First-principles data

crystal; space group; theory; remark; highest Γ-point phonon frequency [cm-1]
Mn4Pd8MgGaBi2; C2/m; MACE-MPA-0 (machine-learned potential); without LO-TO splitting; 270